| Compound | Theory | O–H distance in the transition state, breaking bond [Å] | H···O distance in the TS geometry (bond making) [Å] | ν‡ (magnitude of the imaginary frequency, fixed slab) [cm-1] | Q_ads^TS (Bader, net) [e] | ΔE_ZPE‡ for the forward reaction [eV] |
|---|---|---|---|---|---|---|
| reaction H2O* + O* → 2 OH* on Si/Ti-terminated C54-TiSi2(131) (axes a < b < c) | rev-vdW-DF2 | 1.26 | 1.18 | 746 | -1.45 | -0.12 |